OZn (space group P63mc, hexagonal), deformation-type intrinsic stacking fault (I2) on (0001), ε∥ = −2% (biaxial, in-plane, tension positive), repeat distance 48 Å by r2SCAN (remark: not checked against measurements) => theoretical Eg without the fault 1.232 eV
the gas-phase dissociation NbO2F⁺ → NbO2 + F⁺ by ωB97M-V//ωB97X-D3(BJ) (remark: not checked against measurements) => dissociation energy D_0 12.85 eV